DFT results

Measurements on In (I4/mmm) find a mean surface energy of 0.63 J/m² (generally measured just below the melting point).
Q: What does WC give for the (0001) surface of In (R-3m) (9.8 Å film) (remark: doubtful: it includes the strain energy of another functional's geometry)?
A: The surface energy is 0.51 J/m2.

Q: What does PET-OMat-S (machine-learned potential) give for the Ce(Si) defect (site 5 of 5) in HfSi5N8 (Pm, no. 6) (substitution level 1/15)?
A: The substitution energy is 1.47 eV.

Task: estimate the DFT-LDA result for TaWMo2S5Se3 (Pm, no. 6).
Answer: calculated band gap 0.00 eV

Task: estimate the GGA-PBEsol result for a wurtzite CdS(10-10) slab (P63mc, no. 186) (10.7 Å slab).
Answer: surface energy 0.39 J/m2

Task: estimate the r2SCAN meta-GGA result for the (0 1 0) facet of Ti-Ta-Al compound TiTaAl4 (Amm2, no. 38) (7.7 Å slab).
Answer: work function 4.40 eV

Task: estimate the HSE06@PBE result for the Va(Ge)[0] defect in GeSi2O6 (C2, no. 5) (36 atoms per supercell).
Answer: calculated widest gap near the Fermi level 3.056 eV, calculated gap between filled and empty levels 2.429 eV, net spin moment of the cell 4 μB and largest spin moment on one atom 0.515 μB

Q: What does GGA-PBEsol give for an epsilon-TaN(10-10) slab (P-62m, no. 189) (16.5 Å slab)?
A: The density of states within about 0.2 eV of the Fermi level is 0.236 states/eV per atom.

As measured, the (10-10) surface of Os (P63/mmc) has a work function of 5.34 eV (single crystal, (10-10) face).
Task: estimate the GGA-PBEsol result for a hcp Os(10-10) slab (7.1 Å slab).
Answer: work function 5.31 eV